Calculated properties

[r²SCAN] zinc-blende SiGe in No. 216, substitutional Cu on the Si site, chemically ordered alloy, defect charge -1 (remark: such values missed their lab check; the ground state's spin is unsure; one k-point can split like atoms by about 0.3 eV; the frozen core may make Si's shifts 10 to 20% too large): mean initial-state Si 2p binding energy shift of 2 atoms at 3.8 Å from the defect centre, relative to the pristine crystal = -0.24 eV, initial-state ΔBE(Si 2p) w.r.t. perfect crystal (one atom at r = 3.9 Å from defect center, 3rd highest value of 3 site types at this r) = -0.44 eV, initial-state chemical shift of the silicon 2p binding energy with respect to the defect-free host, averaged over 4 atoms 3.9 Å from the defect centre (2nd of 3 environments at that distance in descending order of value) = -0.37 eV, Si 2p EB(defective) − EB(pristine), initial state only, 2-atom average for the highest-valued of 3 kinds of site at 3.9 Å from the defect centre = -0.22 eV, mean initial-state Si 2p binding energy shift of 2 atoms at 4.0 Å from the defect centre, relative to the pristine crystal = -0.43 eV
[r²SCAN] 4H-SiC in P63mc, S on C's site next to interstitial O, 4H polytype, charge 0, on the C site with 4 Si at 1.89 Å (remark: such values missed their lab check; the frozen core may make Si's shifts 10 to 20% too large): mean initial-state Si 2p binding energy shift of 2 atoms at 4.3 Å from the defect centre, relative to the pristine crystal = -0.36 eV